Computed values

Within PBEsol, Ge(Ti) in AlB2-type TiB2 [P6/mmm] (1-in-8 replacement) is found to have a density of states N(E) averaged over approximately EF ± 0.4 eV of 0.230 states/eV per atom.

Within AM05, Au(Si) in ZrCo2Si2 [I4/mmm] (1-in-10 replacement) is found to have a density of states N(E) averaged over approximately EF ± 0.4 eV of 0.631 states/eV per atom.

CuInO3 [R3m] was studied in optB88-vdW, where its density of states N(E) averaged over approximately EF ± 0.4 eV equals 0.384 states/eV per atom.

Within HSE06, Ga2Cu3Y [Cmmm] is found to have a density of states N(E) averaged over approximately EF ± 0.4 eV of 0.307 states/eV per atom.

Within LDA, Ca4Co4B3C [I4mm] is found to have a density of states N(E) averaged over approximately EF ± 0.4 eV of 0.488 states/eV per atom.

A15 V3Ir [Pm-3n] was studied in HSE06, where its density of states N(E) averaged over approximately EF ± 0.4 eV equals 0.408 states/eV per atom.

InCaGe [P63/mmc] was studied in LDA, where its density of states N(E) averaged over approximately EF ± 0.4 eV equals 0.233 states/eV per atom.

V2W2S5Te3 [P3m1] was studied in r2SCAN+rVV10, where its density of states N(E) averaged over approximately EF ± 0.4 eV equals 0.292 states/eV per atom, its spin polarisation near the Fermi level equals 9.10 % and its maximum local spin moment equals 1.220 Bohr magnetons.

Within HSE06+D3(BJ), neutral v(Se) in NbZrSe2Te2 [P2/m] (24 atoms/cell) is found to have a density of states N(E) averaged over approximately EF ± 0.4 eV of 0.328 states/eV per atom.

Within r2SCAN+SOC, neutral Si(Mg) (7-fold site) in La2Mg6Si3 [P31m] (66 atoms/cell) is found to have a density of states N(E) averaged over approximately EF ± 0.4 eV of 0.228 states/eV per atom.

Al4NiRh2Ru [P4mm] was studied in rev-vdW-DF2, where its density of states N(E) averaged over approximately EF ± 0.4 eV equals 0.312 states/eV per atom.

Ge(Bi) in BiGaSr4 [C2/c] (1-in-4 replacement) was studied in HISS, where its density of states N(E) averaged over approximately EF ± 0.4 eV equals 0.502 states/eV per atom.

Cr3W3B8 [P-1] was studied in rev-vdW-DF2, where its density of states N(E) averaged over approximately EF ± 0.4 eV equals 0.545 states/eV per atom, its spin polarisation near the Fermi level equals 1.59 % and its maximum local spin moment equals 0.356 Bohr magnetons.

C(N) (4-fold site) in Hf4N5 [I4/m] (1-in-20 replacement) was studied in r2SCAN+SOC, where its density of states N(E) averaged over approximately EF ± 0.4 eV equals 0.167 states/eV per atom.

Within optB88-vdW, Zr3O [P6322] is found to have a density of states N(E) averaged over approximately EF ± 0.4 eV of 0.723 states/eV per atom.

Neutral Zr(Au) in GaAuZr4 [P4/mcc] (24 atoms/cell) was studied in OFR2, where its density of states N(E) averaged over approximately EF ± 0.4 eV equals 1.161 states/eV per atom.

W(Ti) (12-fold site) in MnTi6P2 [P31m] (1-in-18 replacement) was studied in HSEsol (remark: doubtful: the cell isn't fully relaxed), where its density of states N(E) averaged over approximately EF ± 0.4 eV equals 0.593 states/eV per atom.

La2SbTe3 [P4/nmm] was studied in r2SCAN+D4, where its density of states N(E) averaged over approximately EF ± 0.4 eV equals 0.172 states/eV per atom.

Within rVV10, Zr(Ti) in TiClI2 [Ama2] (1-in-8 replacement) is found to have a density of states N(E) averaged over approximately EF ± 0.4 eV of 0.841 states/eV per atom, a spin polarisation near the Fermi level of 26.78 %, a total spin moment per cell of 1.348 Bohr magnetons and a maximum local spin moment of 0.197 Bohr magnetons.

Within BEEF-vdW, Zn(Mn) in AlAu5Mn [P4/mmm] (1-in-4 replacement) is found to have a density of states N(E) averaged over approximately EF ± 0.4 eV of 0.362 states/eV per atom, a spin polarisation near the Fermi level of -6.29 %, a total spin moment per cell of 4.349 Bohr magnetons and a maximum local spin moment of 4.174 Bohr magnetons.

Within r2SCAN+rVV10, Al3Zr2 [Fdd2] is found to have a density of states N(E) averaged over approximately EF ± 0.4 eV of 0.528 states/eV per atom.

Ni4IrLa2Sb3 [P-4m2] was studied in LDA, where its density of states N(E) averaged over approximately EF ± 0.4 eV equals 0.915 states/eV per atom.

Br(S) (4-fold site) in V3S4 [P63/m] (12.5% Br doping) was studied in PBEsol, where its density of states N(E) averaged over approximately EF ± 0.4 eV equals 0.555 states/eV per atom.

Sn2Cu2AgNi3 [P-4m2] was studied in HSE06 (remark: doubtful: it relaxed to a cell whose proportions differ from the given one's by over 8%), where its density of states N(E) averaged over approximately EF ± 0.4 eV equals 0.344 states/eV per atom.